A substitutional gallium impurity at the silicon site (site 6 of 8) in Hf2ZrTiSi8 (space group No. 6) (1 out of 16) was studied in DFT (LDA), where its unit cell dimension a equals 7.226 Å, its lattice parameter b equals 3.613 Å, its length of lattice vector c equals 7.288 Å, its average nearest-neighbor distance at the 8-coordinate dopant site equals 2.679 Å and its change in average atomic volume equals 0.463 %.
Within DFT-r2SCAN, Ga substituting for Pb (site 2 of 2) in Pb3SSe2 (space group C2/m) (1 in 15) is found to have a unit cell dimension a of 7.453 Å, a lattice parameter b of 12.87 Å, a length of lattice vector c of 4.281 Å, an average nearest-neighbor distance at the 6-coordinate dopant site of 3.005 Å and a change in average atomic volume of -1.950 %.
A substitutional mercury impurity at the antimony site in a sheet of BiSbTe3 (1 out of 4) was studied in DFT-PBEsol, where its unit cell dimension a equals 4.275 Å, its lattice parameter b equals 7.417 Å, its separation of the outermost nuclei along the surface normal equals 7.601 Å, its average nearest-neighbor distance at the 6-coordinate dopant site equals 3.332 Å and its change in the in-plane area per atom equals -0.187 %.
Within DFT-PBEsol, Sb substituting for Si in SiSn (space group Pmma) (6.25% Sb) is found to have a unit cell dimension a of 4.250 Å, a lattice parameter b of 4.259 Å, a length of lattice vector c of 6.012 Å, an average nearest-neighbor distance at the 4-coordinate dopant site of 2.763 Å and a change in average atomic volume of 2.051 %.